TASK on r2SCAN+rVV10 geometries run on γ-InSe (R3m) with 6.25 at.% of the In sublattice occupied by Cd (1.1×10^21 cm^-3), bulk, supercell with neutral dopants, site next to 3 Se and 1 In in the lower (−z) half-layer, fixed undoped r2SCAN+rVV10 lattice, Wyckoff site symmetry 3m, spin-orbit coupling omitted (remark: the same calculation in HSE06 missed its lab check; another form is close in energy, and other methods may prefer it) finished: increase in the optical absorption threshold energy = 0.604 eV
LDA + Kubo-Greenwood on PBEsol geometries run on ruthenium monoaluminide in Pm3̄m, zinc atoms randomly occupying ruthenium lattice sites, 6% of Ru sites, equivalent to 2.8 per 100 total lattice sites, no thermal vibrations, isotropic average finished: residual electrical resistivity = 17.4 μΩ-cm, ratio of residual resistivity ρ_0 to defect content = 6.1 μΩ cm per % of sites
r²SCAN run on 4H-carborundum, complex of a Ga atom occupying a Si lattice site and a P atom occupying a Si lattice site, 4H, 0 charge state, two Si sites coordinated by 4 C (1.89–1.90 Å) and by 4 C (1.88–1.89 Å) respectively finished: Bader charge of one C atom 1.1 Å from the defect center = -2.36 e, C Bader charge (mean of 2 atoms, 2.4 Å from defect centre) = -2.50 e, C Bader charge (mean of 2 atoms, 2.5 Å from defect centre) = -2.56 e, Si Bader charge (mean of 4 atoms, 2.7 Å from defect centre) = 2.77 e, Bader charge of one C atom 3.2 Å from the defect center = -2.53 e, Bader charge of one C atom 3.4 Å from the defect center = -2.55 e
HISS run on an O vacancy with added S near the interface of amorphous Al2O3 on amorphous InGa3Zn2O8, 0.7 Å into the amorphous Al2O3 from interface 1 (remark: one site in one model; a lower state of another sort isn't counted; a lower structure may be missing; the passivant doesn't stay bonded at the defect; includes a wider rearrangement of the stack; an unsure charge correction; not checked against measurements) finished: binding energy of S relative to a free S atom (positive if bound), Fermi level at the VBM of amorphous InGa₃Zn₂O₈ = 11.88 eV, binding energy with respect to atomic S (positive = exothermic binding) at E_F = E_V + E_g/2 of amorphous InGa₃Zn₂O₈ = 4.26 eV